NiGe2O5 in P21/c / r2SCAN+U / heat of formation -1.68 eV/atom
MnFeNi₂B₂ in P-42m / DFT (PBEsol) / heat of formation -0.33 eV/atom
ScAl₂N₃ in Pmn2₁ / DFT (r2SCAN) / heat of formation -1.76 eV/atom
CuAlW₂N₄ in Pnnm / DFT (r2SCAN) / heat of formation -0.57 eV/atom
W₂Mo₉MnC₆ in Cm / DFT (r2SCAN) / heat of formation -0.10 eV/atom
Fe₃Al₃Ge₄ in Im-3m / DFT (r2SCAN) / heat of formation 0.06 eV/atom
Al₂HfS₅ in P6₃mc / r2SCAN+rVV10 / heat of formation -1.44 eV/atom
SrMg₂Sb₂ in P-3m1 / DFT (r2SCAN) / heat of formation -0.94 eV/atom
Zr3Be3Si2B in Cmcm / DFT (r2SCAN) / heat of formation -0.73 eV/atom
NiPd2Hg in P4/mmm / DFT (r2SCAN) / heat of formation -0.07 eV/atom
FeAl₂Ge in Cmc2₁ / DFT (r2SCAN) / heat of formation -0.08 eV/atom
CuIrO2 in P-1 / DFT (r2SCAN) / heat of formation -0.62 eV/atom
Sr₂ZrSe₄ in P2₁/m / DFT (r2SCAN) / heat of formation -1.95 eV/atom
magnesium orthogermanate in Cmmm, no spin / r2SCAN+U / heat of formation -2.58 eV/atom
CaRu₂O₄ in P2₁/c, no spin / DFT (r2SCAN) / heat of formation -1.62 eV/atom
NbBi₂Sb in C2/m / r2SCAN+rVV10 / heat of formation -0.04 eV/atom